First-principles data

At the r2SCAN meta-GGA level, Rh4AgGa5 in P4/mmm shows an incompressibility of 161 GPa.
According to r2SCAN+rVV10, Ag2CuPTe4 in I-4 has a formation energy of 0.02 eV per atom.
At the r2SCAN meta-GGA level, Au3AgPd2 in P4/mmm, No. 123 shows an electron occupation of the 4d subshell per palladium atom of 9.4, an occupied Pd 4d band center relative to the Fermi level of -2.06 eV, an electron occupation of the 4d subshell per silver atom of 9.9, an occupied Ag 4d band center relative to the Fermi level of -4.59 eV, an electron occupation of the 5d subshell per gold atom of 9.7 and an occupied Au 5d band center relative to the Fermi level of -4.12 eV.
According to r2SCAN+rVV10, Pr2CeRb3S6 in C2/m, No. 12 has an n-type DOS effective mass of 1.1 m0, an effective density of states in the conduction band at room temperature of 2.7e+19 per cm³, an energy difference from the first conduction band to the next with the same spin of 0.19 eV, an exchange splitting between the conduction band minima of the two spin channels of 0.05 eV, a hole density-of-states effective mass of 19 m0 and a valence band effective density of states Nv at room temperature of 2e+21 per cm³.